Within r²SCAN+rVV10, UCdBa₂S₆ [C2/m, monoclinic] is found to have a Ba 5p PDOS per atom integrated over occupied states of 6.0, a centroid of the occupied Ba 5p PDOS (E_VBM = 0) of -12.20 eV, a Cd 4d PDOS per atom integrated over occupied states of 10, a centroid of the occupied Cd 4d PDOS (E_VBM = 0) of -7.77 eV, a U 6d PDOS per atom integrated over occupied states of 3.0 and a U 5f PDOS per atom integrated over occupied states of 2.8.
In₃Ho₅ [P6₃/mcm, hexagonal] was studied in r2SCAN, where its principal component of the electric field gradient at the indium site equals 15.6 ×10²¹ V/m², its (V_xx − V_yy)/V_zz at the In site equals 0.23, its magnitude of C_Q(In) equals 290 MHz and its maximum indium nuclear quadrupole resonance (NQR) frequency equals 48.2 MHz.
Nb₃MnO₈ [Cm, monoclinic] was studied in r²SCAN+U, where its second-order elastic constant C44 equals 30.4 GPa, its second-order elastic constant C55 equals 32.6 GPa, its second-order elastic constant C66 equals 38.9 GPa, its second-order elastic constant C15 equals 1.7 GPa, its second-order elastic constant C25 equals -2.3 GPa and its second-order elastic constant C35 equals 8.6 GPa.
Within r2SCAN, Ti₄CP₂ [Pbam, orthorhombic] is found to have an interband part of Im ε(ω) at a photon energy of 3 eV of 12 and an interband part of Im ε(ω) at a photon energy of 5 eV of 10.
Within r2SCAN, Ga₂RaSb₂O₇ [R32, rhombohedral] is found to have an E_f of -2.0 eV per atom.
Within r2SCAN, W₃Ta₄Ti₂ [P-3m1, trigonal] is found to have a mean atomic volume of 17 A^3/atom.
Within r2SCAN, Au₅Ag₄ [I4/mmm, tetragonal] is found to have a total DOS at the Fermi energy calculated with SOC of 0.30 per eV per atom.
AuBaF₄ [I4/mcm, tetragonal] was studied in HSE06, where its calculated E_g^dir equals 3.07 eV and its calculated band-gap energy (incl. SOC) equals 2.86 eV.